Computed values

1. Σ11 (110) twist grain boundary in bcc Ta: RPBE (remark: not checked against measurements; the work of separation may be too high) work of separation 3.81 J/m²
2. ordered Ge0.25Si0.75 (P-4m2, #115), Na interstitial defect, chemically ordered alloy, elemental reservoirs (Δμi = 0 for all species): HSE06 (remark: a lower state may be missing; not checked against measurements) formation energy with Fermi level in mid gap 1.44 eV, most stable charge with Fermi level in mid gap 1 e, formation energy with Fermi level at valence band top (charge +1) 0.98 eV